According to transition-state theory on optB88-vdW//r2SCAN+rVV10 (no better than guessing on published processes), the initial uptake of tetrakis(dimethylamido)hafnium after the inhibitor bis(dimethylamino)dimethylsilane (100 Pa; a full layer wherever it stays) on bare W(110) versus amorphous Al2O3 with 7.2 OH per nm² (precursor at 10 Pa) (remark: r2SCAN+rVV10 missed its lab check on sticking probabilities; first steps on ideal surfaces, not a film's selectivity; one patch of a glass that a learned potential made; the slab has a lower form; this approach missed its lab check on selectivity; uptake on W(110) may be too high) has a log10 of the W(110)/Al₂O₃ uptake rate ratio at 150 °C of -13.7. According to CCSD(T)//ωB97X-D3(BJ), dissociative ionization of gas-phase TaH₂F₂ by electron impact to give TaHF₂⁺ + H + 2e⁻ (remark: not checked against measurements) has a thermodynamic threshold (T = 0 K) of 11.20 eV. At the r2SCAN molecular dynamics level, one impact of a neutral 35 eV Ar atom on clean monoclinic HfO₂(-111) surface (incident along the normal, aimed at a point 0.1 Å from the highest Hf atom, on a line that passes 1.69 Å from O at the top and 0.10 Å from Hf 0.9 Å below the top, slab at 0 K, depths below the host's highest atom, negative above it) (remark: one trajectory, not a mean) shows a lattice kinetic energy of the slab at time 32.7 fs of 16.43 eV, a lattice kinetic energy of the slab at time 40.7 fs of 16.27 eV, a lattice kinetic energy of the slab at time 48.3 fs of 14.04 eV, a lattice kinetic energy of the slab at time 55.8 fs of 12.76 eV, a lattice kinetic energy of the slab at time 98.2 fs of 6.70 eV and a lattice kinetic energy of the slab at time 181.8 fs of 6.51 eV. According to PBE0-D3(BJ)//ωB97X-D3(BJ), the gas-phase dissociative ionization e⁻ + HfCp2H → HfCp2⁺ + H + 2 e⁻ (remark: not checked against measurements) has a thermodynamic threshold (T = 0 K) of 8.53 eV. According to r2SCAN, ordered Mg-for-Si substitution (1 per 16 Si sites) in Si (Fd-3m) (Si₁₅Mg (F-43m), uncharged cell, pure shear stress on (111) along [11-2], other stresses zero) has a shear component of the Cauchy stress at an imposed shear strain of 42% of 6.08 GPa. According to RPBE//rev-vdW-DF2, MoO₂I₂ (C2/c) (remark: not checked against measurements; has imaginary modes) has a heat of formation (from solid Mo and O₂ gas and I₂ gas) of -1.05 eV per atom. At the harmonic transition-state theory on optB88-vdW//rev-vdW-DF2 level, SiHCl₃* → SiHCl₂* + Cl* on Co/Si-terminated CoSi₂(110) (remark: the same calculation in rev-vdW-DF2 missed its lab check on barriers; it probably has a faster way to split) shows a log10 k_fwd (s⁻¹) at 200 °C of 7.5, a log10 k_fwd (s⁻¹) at 300 °C of 8.3, a log10 k_fwd (s⁻¹) at 400 °C of 8.9, a log10 of the backward rate constant in site⁻¹ s⁻¹ at 300 °C and unit coverages of 2.1 and a log10 of the fraction of gas-phase collisions with the surface that lead to reaction at 300 °C of -3.6. According to r2SCAN+rVV10, an adsorbed Pt monomer on Cu(100) stretched biaxially by 1.5% has a shortest adatom–Cu bond length at the saddle point of the hop with the lowest activation energy of 2.33 Å, a Δz from the clean surface's topmost atom, at the saddle point of the hop with the lowest activation energy of 1.72 Å, a Bader charge at the saddle point of the lowest-barrier hop of -0.52 e and an abs(μ_spin) on the adatom (Hirshfeld, easiest-hop saddle) of 0.00 Bohr magnetons.